Ca at the Σ7 [-111] symmetric tilt boundary with a (321) boundary plane in bcc Mo, most stable site, one solute atom per 0.93 nm²
functional: r2SCAN
smallest Ca-Mo spacing around the Ca solute: 2.84 Å
Bader charge on the Ca solute atom: 1.18 e
Voronoi volume of the Ca solute: 20.4 Å3